Computed values

Within HSE06 on r2SCAN geometries, a Zn atom (bonded to 5 O; 2.85 Å from the defect) at an O vacancy holding one H (charge -1; as H on metal; the missing O was bonded to 4 In; nearest metals In at 1.9 Å, In at 2.2 Å, In at 2.3 Å, In at 2.7 Å and Zn at 2.9 Å) in a-In-Zn-O (cation ratio In:Zn = 1:2) (remark: such values missed their lab check; a learned potential made the glass; it may ionize in a larger cell; metals trap two of the electrons, and in HSE06 such forms are almost never as stable as charge +1) is found to have a ⁶⁷Zn quadrupolar coupling constant C_Q of 13.7 MHz.